Relaxed structures from a DFT study of these cases:
- the reaction Mn* + N2H4(g) → Mn(N2H4)* at a top Mn atom (originally bonded to 5 Cl) on MnCl2(10-14)
- the reaction Mn(N2H4)* + 2 Cl* → Mn vacancy + MnCl2(N2H4)(g) at a top Mn atom (originally bonded to 5 Cl) on MnCl2(10-14)
- the reaction Mn* + 2 Cl* → Mn vacancy + MnCl2(g) at a top Mn atom (originally bonded to 5 Cl) on MnCl2(10-14)
- the reaction Mn* + 2 Cl* + N2H4(g) → Mn vacancy + MnCl2(N2H4)(g) at a top Mn atom (originally bonded to 5 Cl) on MnCl2(10-14)
- the etch reaction MnCl2(s) + N2H4(g) → MnCl2(N2H4)(g) of bulk MnCl2 (R-3m)
- a top Mn atom (originally bonded to 5 Cl) carrying 1 N2H4 on MnCl2(10-14)

They can include metastable forms and reference structures, such as a clean host or a free molecule. Learned potentials proposed many of the starting structures, and made any amorphous part.

A slab (48 Cl, 4 H, 24 Mn and 2 N atoms, net moment 120 μB), relaxed in r2SCAN+rVV10 with the first 18 atoms held:
78
Lattice="13.1473 0 0 5.2802 12.0403 0 0 0 27.5" pbc="T T F"
Cl 13.055 0.14 6
Cl 2.979 2.147 6
Cl 6.051 4.154 6
Cl 9.121 6.161 6
Cl 12.193 8.168 6
Cl 15.264 10.174 6
Cl 8.175 0.903 6.336
Cl 11.246 2.909 6.336
Cl 14.317 4.916 6.336
Cl 4.241 6.923 6.336
Cl 7.312 8.93 6.336
Cl 10.383 10.937 6.336
Mn 10.707 0.38 6.488
Mn 13.779 2.386 6.488
Mn 3.703 4.393 6.488
Mn 6.774 6.4 6.488
Mn 9.845 8.407 6.488
Mn 12.916 10.414 6.488
Mn 8.025 1.134 8.828
Mn 11.096 3.136 8.833
Mn 14.166 5.143 8.829
Mn 4.089 7.166 8.834
Mn 7.155 9.172 8.838
Mn 10.222 11.175 8.835
Cl 10.533 0.655 8.927
Cl 5.548 1.578 8.874
Cl 13.596 2.656 8.926
Cl 8.621 3.579 8.881
Cl 3.522 4.675 8.923
Cl 11.688 5.582 8.877
Cl 6.591 6.687 8.924
Cl 14.756 7.591 8.872
Cl 9.655 8.688 8.924
Cl 4.683 9.613 8.91
Cl 12.73 10.693 8.924
Cl 7.743 11.613 8.91
Cl 2.998 2.157 11.345
Cl 15.247 10.159 11.346
Cl 7.963 1.226 11.391
Mn 5.491 1.67 11.436
Cl 11.034 3.235 11.399
Mn 8.563 3.667 11.444
Cl 6.065 4.161 11.359
Cl 14.103 5.238 11.391
Mn 11.627 5.675 11.439
Cl 9.123 6.156 11.36
Cl 4.02 7.246 11.392
Mn 14.693 7.68 11.432
Cl 12.183 8.159 11.357
Cl 7.1 9.257 11.419
Cl 10.178 11.271 11.392
Cl 13.067 0.125 11.527
Mn 4.624 9.703 11.486
Mn 7.684 11.705 11.486
Mn 2.84 2.442 13.771
Mn 5.895 4.428 13.797
Mn 8.95 6.426 13.796
Mn 12.004 8.42 13.795
Mn 15.052 10.416 13.772
Cl 5.377 1.915 13.937
Cl 8.423 3.902 13.949
Cl 11.472 5.895 13.947
Cl 14.516 7.883 13.933
Mn 12.888 0.394 14.042
Cl 4.383 9.809 13.974
Cl 7.684 11.969 13.974
Cl 10.444 0.637 14.255
Cl 13.646 2.731 14.257
Cl 3.558 4.678 14.32
Cl 6.612 6.667 14.326
Cl 9.663 8.668 14.316
Cl 12.719 10.656 14.329
N 13.091 0.082 16.203
H 0.917 0.056 16.497
H 17.997 11.223 16.496
H 11.477 1.098 16.737
H 12.817 1.971 16.731
N 12.443 1.082 17.061

A slab (48 Cl, 4 H, 24 Mn and 2 N atoms, net moment 120 μB), relaxed in r2SCAN+rVV10 with the first 18 atoms held:
78
Lattice="13.1473 0 0 5.2802 12.0403 0 0 0 27.5" pbc="T T F"
Cl 13.055 0.14 6
Cl 2.979 2.147 6
Cl 6.051 4.154 6
Cl 9.121 6.161 6
Cl 12.193 8.168 6
Cl 15.264 10.174 6
Cl 8.175 0.903 6.336
Cl 11.246 2.909 6.336
Cl 14.317 4.916 6.336
Cl 4.241 6.923 6.336
Cl 7.312 8.93 6.336
Cl 10.383 10.937 6.336
Mn 10.707 0.38 6.488
Mn 13.779 2.386 6.488
Mn 3.703 4.393 6.488
Mn 6.774 6.4 6.488
Mn 9.845 8.407 6.488
Mn 12.916 10.414 6.488
Mn 8.026 1.132 8.833
Mn 11.101 3.134 8.83
Mn 14.166 5.145 8.83
Mn 4.082 7.163 8.834
Mn 7.155 9.169 8.839
Mn 10.223 11.177 8.833
Cl 10.534 0.652 8.928
Cl 5.551 1.578 8.88
Cl 13.599 2.655 8.927
Cl 8.623 3.576 8.881
Cl 3.521 4.673 8.923
Cl 11.688 5.58 8.878
Cl 6.589 6.685 8.924
Cl 14.753 7.59 8.879
Cl 9.658 8.69 8.924
Cl 4.683 9.61 8.91
Cl 12.731 10.693 8.923
Cl 7.743 11.611 8.909
Cl 2.996 2.152 11.342
Cl 15.248 10.159 11.349
Cl 7.969 1.229 11.396
Mn 5.496 1.666 11.441
Cl 11.034 3.235 11.398
Mn 8.563 3.671 11.44
Cl 6.064 4.16 11.359
Cl 14.098 5.234 11.394
Mn 11.623 5.676 11.438
Cl 9.119 6.16 11.36
Cl 4.019 7.241 11.389
Mn 14.693 7.675 11.441
Cl 12.18 8.157 11.355
Cl 7.099 9.254 11.416
Cl 10.178 11.267 11.392
Mn 4.618 9.702 11.481
Mn 7.686 11.7 11.478
Cl 13.07 0.12 11.552
Mn 2.833 2.448 13.763
Mn 5.89 4.434 13.795
Mn 8.947 6.423 13.798
Mn 11.999 8.425 13.79
Mn 15.054 10.424 13.777
Cl 5.371 1.923 13.941
Cl 8.419 3.905 13.944
Cl 11.464 5.898 13.943
Cl 14.503 7.883 13.94
Cl 4.372 9.768 13.966
Cl 7.714 11.965 13.97
Mn 12.914 0.371 14.072
Cl 10.48 0.616 14.303
Cl 13.647 2.705 14.286
Cl 3.548 4.682 14.311
Cl 6.609 6.67 14.336
Cl 9.658 8.668 14.322
Cl 12.714 10.665 14.312
H 5.732 10.905 16.208
N 5.352 11.848 16.175
H 1.867 0.455 16.72
H 17.603 11.778 16.653
H 0.725 1.58 16.784
N 0.92 0.618 17.054

A molecule (2 Cl, 4 H, 1 Mn and 2 N atoms, net moment 5 μB), relaxed in r2SCAN+rVV10:
9
pbc="F F F"
Mn -0.599 -0.89 1.333
Cl -2.193 -2.35 0.901
Cl 0.886 0.218 2.554
N -0.018 -0.154 -0.673
N 0.291 1.251 -0.615
H 0.748 -0.707 -1.054
H -0.811 -0.274 -1.294
H 0.813 1.396 0.245
H 0.883 1.51 -1.397
